Crystal; Space group; Method; Volume [Å³ per atom]
Ca2Au7Al3; P2/m; DFT (r2SCAN); 19.5